With HSE06@PBE, we obtain for the (010) facet of ordered Mg0.5Zn0.5O [Pmc21, #26] (5.6 Å film) an E_vac − E_VBM of 6.9 eV. With GGA-PBEsol, we obtain for the (11-20) surface of CuPt-ordered InGaP2 [R3m] (8.0 Å film) an E_vac − E_VBM of 5.3 eV. Calculations on the (11-20) facet of ordered Hg0.25Zn0.75S [P3m1, #156] (3.9 Å film) with HSE06@PBE yield an E_vac − E_VBM of 6.9 eV. Calculations on a sheet of MoSSe [Pnma] (2 layers) with HSE06@PBE yield an E_vac − E_VBM of 5.4 eV. Calculations on the (10-10) facet of indium mononitride (12.3 Å film) with GGA-PBE yield an E_vac − E_VBM of 5.0 eV. Calculations on the (010) facet of ordered GeSe0.5Te0.5 [Cm, #8] (4.0 Å film) with GGA-PBEsol yield an E_vac − E_VBM of 4.6 eV. Calculations on a nanosheet of CdI2-type hafnium(IV) selenide (3 layers) with PBE+D3(BJ) yield an E_vac − E_VBM of 5.4 eV. With HSE06@PBE, we obtain for the (111) facet of cubic cesium hexaiodozirconate (13.3 Å film) an E_vac − E_VBM of 6.2 eV. With GGA-PBEsol, we obtain for the (100) facet of Ge5Sn [I-4m2, #119] (8.2 Å film, hydrogen-capped) an E_vac − E_VBM of 4.3 eV. Calculations on the (100) facet of Ga2AlAs2Sb [I-4m2, #119] (8.4 Å film) with GGA-PBE yield an E_vac − E_VBM of 4.8 eV. With GGA-PBEsol, we obtain for the (010) facet of bismuth selenide iodide [Pnma, #62] (4.2 Å film) an E_vac − E_VBM of 5.9 eV. When BiSeI (Pnma) is measured, the ionisation energy is 6.3 eV (approximate; BiOI contamination observed on sample surface). Calculations on a nanosheet of SbAsO4 [P21/m, #11] (2 layers) with rev-vdW-DF2 yield an E_vac − E_VBM of 6.7 eV. With DFT-LDA, we obtain for a nanosheet of ordered MoS1.5Se0.5 [P21/m, #11] (2 layers) an E_vac − E_VBM of 5.9 eV. With GGA-PBEsol, we obtain for a neutral sulfur vacancy in a sheet of ordered SnSe0.5S1.5 (36-atom cell) (remark: doubtful) an E_vac − E_VBM of 5.8 eV. With HSE06@PBE, we obtain for the (110) facet of B3 zinc monoxide (8.2 Å film) an E_vac − E_VBM of 7.5 eV. When ZnO (P63mc) is measured, the ionisation energy is 7.47 eV. With rSCAN, we obtain for the (100) facet of BSbO4 [I-4, #82] (7.2 Å film) an E_vac − E_VBM of 6.9 eV. Calculations on the (100) facet of InAl2P3 [Imm2, #44] (5.9 Å film) with r2SCAN meta-GGA yield an E_vac − E_VBM of 5.7 eV. With HSE06@PBE, we obtain for a (100) film of Al2O3 (about 12 Å thick, with Ga for the outermost Al) an E_vac − E_VBM of 8.5 eV. With DFT-LDA, we obtain for a sheet of NbSe2Br2 [P-1] (1 layer) an E_vac − E_VBM of 5.4 eV. With DFT-LDA, we obtain for the (11-20) facet of ordered ZnSe0.5Te0.5 [R3m, #160] (6.3 Å film) an E_vac − E_VBM of 5.5 eV. Calculations on a sheet of BP [P-6m2] (1 layer) with rev-vdW-DF2 yield an E_vac − E_VBM of 5.2 eV. With PBE+D3, we obtain for a nanosheet of BiInSe3 [P21/m, #11] (2 layers) an E_vac − E_VBM of 5.7 eV. Calculations on a nanosheet of PbTiBr6 [R3, #146] (4 layers) with PBE+D3(BJ) (remark: doubtful) yield an E_vac − E_VBM of 6.8 eV. Calculations on a (11-20) film of CsRbI2 (about 11 Å thick ({110} on the underlying cubic axes), with Na for the outermost Rb) with DFT-LDA yield an E_vac − E_VBM of 5.6 eV. Calculations on the (110) facet of galena (lead sulphide) [Fm-3m, #225] (10.4 Å film) with r2SCAN meta-GGA yield an E_vac − E_VBM of 4.3 eV. Experimentally, PbS (Fm-3m) has an ionisation energy of 5 eV (photoemission threshold). With AM05, we obtain for the (010) facet of SnSi2Ge3 [Imm2, #44] (6.1 Å film, hydrogen-capped) an E_vac − E_VBM of 4.1 eV. With GGA-PBE, we obtain for the (11-20) facet of CdHgSSe [P3m1, #156] (8.6 Å film) an E_vac − E_VBM of 5.8 eV. With DFT-LDA, we obtain for a nanosheet of ordered In0.5Ga0.5Se [R3m, #160] (1 layer) (remark: doubtful) an E_vac − E_VBM of 6.3 eV. Calculations on a nanosheet of SnGeS2Se2 [Pm, #6] (3 layers) with DFT-LDA (remark: doubtful) yield an E_vac − E_VBM of 5.8 eV. With HSE06+D3(BJ), we obtain for the (10-10) surface of wurtzite AlN [P63mc] (13.5 Å film) an E_vac − E_VBM of 6.5 eV. When AlN (P63mc) is measured, the ionisation energy is 9.5 eV (air-exposed epitaxial film, unchanged after sputter and anneal, synchrotron ARUPS). With GGA-PBEsol, we obtain for the (11-20) facet of AlBiO3 [R-3, #148] (7.6 Å film) an E_vac − E_VBM of 5.9 eV. Calculations on the (110) facet of Cs2Au2Br3Cl3 [Fmm2, #42] (4.0 Å film) with GGA-PBE (remark: doubtful: the k-mesh, or the interpolation on it, may be too coarse) yield an E_vac − E_VBM of 5.9 eV.